{"compound": "GaIn5Se2Te4", "system": "2D slab", "method": "DFT (PBEsol)", "alloy formation energy referenced to the corresponding In5GaSe6 and In5GaTe6 sheets [meV atom⁻¹]": 3.173}